Task: estimate the PBEsol (partly with r2SCAN force constants) + T-matrix and Boltzmann transport result for As on In's site in ZnInGaO4 (space group R3m) (ordered model, neutral, 1e20 defects/cm³) (remark: the same calculation in r2SCAN missed its lab check; the real, disordered material conducts heat much less well).
Answer: average inverse relaxation time for phonon-defect scattering at 0.5 THz (force-constant change ΔK only) 0.017 ns⁻¹, average inverse relaxation time for phonon-defect scattering at 1 THz (force-constant change ΔK only) 0.33 ns⁻¹, average inverse relaxation time for phonon-defect scattering at 1.5 THz (force-constant change ΔK only) 70 ns⁻¹, average inverse relaxation time for phonon-defect scattering at 2 THz (force-constant change ΔK only) 25 ns⁻¹, average inverse relaxation time for phonon-defect scattering at 3 THz (force-constant change ΔK only) 62 ns⁻¹ and average inverse relaxation time for phonon-defect scattering at 4 THz (force-constant change ΔK only) 47 ns⁻¹

Task: estimate the harmonic transition-state theory on rev-vdW-DF2 result for the reaction RhCl(PF3)2* + B* → Rh(PF3)2* + BCl* on the Rh(211) surface (remark: this method missed its lab check on barriers; a bond is so stretched that an adsorbate may be little more than its pieces; the barrier may be far too high, as the path may not begin at the reactant's lowest pose; the path may not begin at the reactant's pose).
Answer: base-10 logarithm of the per-site forward rate constant in s⁻¹ at 200 °C and unit coverages -3.1, base-10 logarithm of the per-site forward rate constant in s⁻¹ at 300 °C and unit coverages -0.5 and base-10 logarithm of the per-site forward rate constant in s⁻¹ at 400 °C and unit coverages 1.4

Task: estimate the PBEsol at r2SCAN's lattice result for a N substitutional on Si (NSi) in zincblende SiGe (ordered alloy phase, tetrahedral (Td) center, charge state +1).
Answer: average distance between the defect N and its 4 neighbouring Ge atoms in a supercell of 64 lattice sites sampled at a single k-point 2.128 Å

Task: estimate the DFT-PBEsol result for a vacant vanadium site (Va_V) in VSi2 (space group P6222) (remark: the same calculation in r2SCAN missed its lab check on diffusion in compounds).
Answer: defect formation energy (effective), E_f^eff, for the on-stoichiometry crystal at 300 °C 2.10 eV

Q: What does r2SCAN ΔSCF on r2SCAN+rVV10 geometries give for a Cl atom (in Cl3Hf; bonded to Hf; one of 3 alike) of the adsorbed product of the step Si-H* + HfCl4 → Si-HfCl3* + HCl on Si(111), with one H on each top Si atom (coverage 0.87 per nm²) (remark: its lab check passed, but had no case like this; the product may have lower forms)?
A: The Cl 2p3/2 XPS binding energy referred to the vacuum level of the surface before adsorption and calibrated to a single measured peak is 204.53 eV.

Task: estimate the a collision-limit estimate on PBE0-D3(BJ) result for the gas-phase reaction NbCl5(SMe2) → NbCl5 + Me2S (remark: not checked against measurements).
Answer: upper-bound log10 k(p→∞) at 200 °C, with k in s⁻¹ 8.8, upper-bound log10 k(p→∞) at 300 °C, with k in s⁻¹ 10.4 and upper-bound log10 k(p→∞) at 400 °C, with k in s⁻¹ 11.5

Q: What does r2SCAN+rVV10 give for substitutional Y_Hf defect at the (100) 180° domain wall of Pca2_1 HfO2 (same tetragonal distortion in both domains, no polar-layer offset, q = -1, defect at nonpolar parent coordinates (0.5, 0, 0.5), 51 Å² of DW per defect) (remark: not checked against measurements; the fixed cell favours places midway through a step; uncorrected for its images' field, which can attract the wall)?
A: The binding energy of the defect to the domain wall, positive for attraction is 0.035 eV.

Task: estimate the DFT-r2SCAN result for an O atom (bonded to 4 In; 3.56 Å from the defect) at interstitial H (charge +1; as a hydroxyl; nearest metals In at 2.5 Å, In at 2.6 Å, In at 2.8 Å, In at 2.9 Å and In at 2.9 Å) in amorphous In-Ga-O with In:Ga = 3:1 (remark: not checked against measurements; a learned potential made the glass; without the cell's charged background, about 0.2 eV higher per unit of positive charge; with the core hole its sign may differ).
Answer: initial-state oxygen 1s core-electron binding energy minus its mean value in the film without defects 0.53 eV and O 1s binding energy shift in the initial-state approximation, relative to the same atom without the defect 0.31 eV